Calculated properties

1. trigonal Hf1 Te2 (#164), +1.2% biaxial strain in the (0001) plane: PBE+D3(BJ) average DOS within approximately ±0.2 eV of the Fermi level 0.277 states/eV per atom, average Fermi velocity 4.742 10⁵ m/s, strain-induced change in total energy 2.147 meV/atom, mean in-plane normal stress in the tension-positive convention 1.003 GPa
2. β-brass (ZnCu) (Pm-3m): PBE average DOS within approximately ±0.2 eV of the Fermi level 0.252 states/eV per atom, average Fermi velocity 12.79 10⁵ m/s
3. VZrCN (P3m1), on the lattice of VNbCN: RPBE average DOS within approximately ±0.2 eV of the Fermi level 0.758 states/eV per atom, average Fermi velocity 2.469 10⁵ m/s
4. tetragonal Cd1 Se2 Sn1 (#123), +2.4% uniaxial strain along [001], other dimensions held: r2SCAN (remark: doubtful: the differences between the cells may be largely numerical noise or rounding) average DOS within approximately ±0.2 eV of the Fermi level 0.177 states/eV per atom
5. tetragonal Ti (#139): r2SCAN average DOS within approximately ±0.2 eV of the Fermi level 1.949 states/eV per atom, average Fermi velocity 3.151 10⁵ m/s
6. rhombohedral Al1 O6 Ti3 (#146): rSCAN average DOS within approximately ±0.2 eV of the Fermi level 0.564 states/eV per atom
7. orthorhombic As1 Nb1 P1 Ta1 (#25): r2SCAN (remark: doubtful) average DOS within approximately ±0.2 eV of the Fermi level 0.131 states/eV per atom
8. Ni3Pd3Al2 (R3m), at 20 GPa: optB88-vdW average DOS within approximately ±0.2 eV of the Fermi level 0.512 states/eV per atom
9. NaCl-type YAs: PBEsol average DOS within approximately ±0.2 eV of the Fermi level 0.117 states/eV per atom, Voigt–Reuss–Hill shear modulus 54.02 GPa, Hill-averaged Young's modulus 133.1 GPa, second-order elastic constant C11 200.2 GPa, second-order elastic constant C12 24.04 GPa, second-order elastic constant C44 38.51 GPa
10. trigonal N3 W2 Zr1 (#164): r2SCAN average DOS within approximately ±0.2 eV of the Fermi level 0.400 states/eV per atom
11. Ta1 Te4 W1, sheet, +1% biaxial strain in its plane: LDA+SOC average DOS within approximately ±0.2 eV of the Fermi level 0.639 states/eV per atom
12. SnMoTe4 (P-3m1): LDA average DOS within approximately ±0.2 eV of the Fermi level 0.797 states/eV per atom
13. rhombohedral C2 Ta1 Zr1 (#166), on the lattice of TaNbC2: PBEsol average DOS within approximately ±0.2 eV of the Fermi level 0.266 states/eV per atom, average Fermi velocity 7.530 10⁵ m/s, Voigt–Reuss–Hill shear modulus 239.8 GPa, Hill-averaged Young's modulus 593.7 GPa, second-order elastic constant C11 676.4 GPa, second-order elastic constant C12 197.9 GPa
14. CsCl-type InRh (Pm-3m), on the lattice of ZrRh: revTPSS average DOS within approximately ±0.2 eV of the Fermi level 0.585 states/eV per atom, average Fermi velocity 3.904 10⁵ m/s
15. Ti2Ir3Pt3B2 (P4mm): r2SCAN average DOS within approximately ±0.2 eV of the Fermi level 0.436 states/eV per atom
16. CrPF (P-6m2), on the lattice of WPF: r²SCAN+rVV10 average DOS within approximately ±0.2 eV of the Fermi level 0.701 states/eV per atom, degree of spin polarisation around EF 63.56 %, maximum spin magnetic moment on a single atom 3.646 μ_B
17. Fe5Co3Pt2 (P4/mmm), -1% biaxial strain in the (001) plane: PW91 average DOS within approximately ±0.2 eV of the Fermi level 0.693 states/eV per atom, degree of spin polarisation around EF -55.18 %, maximum spin magnetic moment on a single atom 3.021 μ_B
18. hexagonal Te1 Zn1 (#194): PW91 average DOS within approximately ±0.2 eV of the Fermi level 0.265 states/eV per atom, average Fermi velocity 5.485 10⁵ m/s
19. B2 MgSc, +1% uniaxial strain along [110]: r²SCAN+rVV10 average DOS within approximately ±0.2 eV of the Fermi level 1.069 states/eV per atom, average Fermi velocity 3.569 10⁵ m/s, strain-induced change in total energy 0.554 meV/atom, uniaxial stress (+ tensile, − compressive) 0.800 GPa
20. rhombohedral Cd1 Cr1 Se2 (#160), +2% uniaxial strain along [11-20], other dimensions held: PBE average DOS within approximately ±0.2 eV of the Fermi level 0.533 states/eV per atom, average Fermi velocity 2.970 10⁵ m/s, degree of spin polarisation around EF 100 %, maximum spin magnetic moment on a single atom 3.981 μ_B
21. ZnTiPt2 (Fm-3m), on the lattice of LiTiPt2: PBEsol average DOS within approximately ±0.2 eV of the Fermi level 0.668 states/eV per atom, average Fermi velocity 4.521 10⁵ m/s
22. monoclinic Hf1 N4 Nb2 V1 (#10): PBE average DOS within approximately ±0.2 eV of the Fermi level 0.539 states/eV per atom
23. rhombohedral Co3 Cu4 (#166): PBEsol average DOS within approximately ±0.2 eV of the Fermi level 0.932 states/eV per atom, degree of spin polarisation around EF -62.96 %, maximum spin magnetic moment on a single atom 1.584 μ_B
24. orthorhombic B2 Cr1 W1 (#38), +2.4% biaxial strain in the (100) plane, other dimensions held: PBE average DOS within approximately ±0.2 eV of the Fermi level 0.625 states/eV per atom, average Fermi velocity 3.919 10⁵ m/s
25. L11 NiCu (#166): r2SCAN (remark: doubtful) average DOS within approximately ±0.2 eV of the Fermi level 0.801 states/eV per atom
26. Ag (Im-3m): r2SCAN average DOS within approximately ±0.2 eV of the Fermi level 0.268 states/eV per atom, average Fermi velocity 14.70 10⁵ m/s
27. tetragonal P1 Pb1 S1 Y1 (#123), -4.5% biaxial strain in the (001) plane, other dimensions held: PBE (remark: doubtful) average DOS within approximately ±0.2 eV of the Fermi level 0.055 states/eV per atom
28. orthorhombic C1 N3 Nb4 (#65), +2.25% shear strain between [001] and [010]: r2SCAN average DOS within approximately ±0.2 eV of the Fermi level 0.372 states/eV per atom, strain-induced change in total energy 2.206 meV/atom, shear stress σs 2.955 GPa
29. Pt6GeSi2 (P-62m): PBE average DOS within approximately ±0.2 eV of the Fermi level 0.221 states/eV per atom
30. monoclinic ordered NiGe0.25Si0.75 (#6): PBE average DOS within approximately ±0.2 eV of the Fermi level 0.263 states/eV per atom
31. NiCuAl (I4mm): SCAN average DOS within approximately ±0.2 eV of the Fermi level 0.435 states/eV per atom, average Fermi velocity 6.682 10⁵ m/s
32. trigonal ordered InP0.5Sb0.5 (#156): RPBE (remark: doubtful) average DOS within approximately ±0.2 eV of the Fermi level 0.045 states/eV per atom